compound & space group & system & method & calculated E$_{gap}$ [eV] & experimental value \\
\hline
epsilon-elemental manganese & - & - & DFT-HSE06 & 0.0 & Mn (phase not stated): band gap = 0 eV (a metal, no gap) \\
Cd$_{7}$Sn & Fm-3m & keeping the Ag$_{7}$Sn lattice & DFT-HSE06 & 0.0 & - \\
Hf$_{3}$Sb$_{2}$ & R-3m & - & DFT-HSE06 & 0.0 & - \\
Sr2CaCo3Si6 & C2/m & - & DFT-PBEsol & 0.0 & - \\